Computed values

Compound  Case  Method  ¹¹B Fermi contact term A_iso [MHz]  Dipolar hyperfine coupling T of ¹¹B (A∥ = a_iso + 2T) [MHz]  e²qQ/h for ¹¹B [MHz]  Voronoi spin population of the atom [electrons]
c-BN  vacancy–C complex (V_N–C_N), charge -1, spin 1/2, about Cs symmetry, nucleus: B with 4 N at 1.54 to 1.57 Å, 5.16 Å from the atom with the most spin, mean of 2 alike  PBEsol on HSE06 geometries  8.20  1.12  -0.29  0.009